PBEsol predicts that a (111)-oriented surface of TeS$_{3}$ (Im$\bar{3}$m) (8.0 Å thick film) has a work function of 5.66 eV.
vdW-DF-C09 gives the (100) surface of BaNi2P2 (I4/mmm) (4.0 Å film) a work function of 4.43 eV.
PBE predicts that a (0001)-cut slab of Ru (≈13 Å thick, Ru → Pd substitution at the outermost Ru sites) has a work function of 5.00 eV.
PBEsol gives the (11-20) surface of RuNiSi4 (R-3m) (5.8 Å film) a work function of 4.78 eV.
LDA gives the (001) surface of Nb2W3Mo2 (C2/m) (14.0 Å film) a work function of 4.32 eV.
LDA predicts that a (010)-oriented surface of TiMoPt$_{2}$Ni$_{2}$ (Cm) (4.1 Å thick film) has a work function of 4.54 eV.
vdW-DF-cx predicts that an antimony-for-iron substitution in a sheet of FeGa$_{2}$S$_{4}$ (1/4 substitution) has a work function of 4.16 eV.
PBEsol predicts that a (100)-oriented surface of Ag$_{2}$CuSn (Pmn2$_{1}$) (4.6 Å thick film) has a work function of 4.55 eV.
LDA predicts that a (001)-cut slab of RuCoSi$_{2}$ (≈9 Å thick, Ru → Ir substitution at the outermost Ru sites) has a work function of 4.94 eV.
PBEsol predicts that a (11$\bar{2}$0)-oriented surface of NiMoP$_{2}$ (P6$_{3}$/mmc) (5.0 Å thick film) has a work function of 4.88 eV.
PBE predicts that a (10$\bar{1}$0)-cut slab of ZrN (≈8 Å thick, Zr → Hf substitution at the outermost Zr sites) has a work function of 3.71 eV.
HSE06 predicts that a sheet of ZrSnTe10 (remark: doubtful: this k-mesh is coarse for a metal) has a work function of 5.35 eV.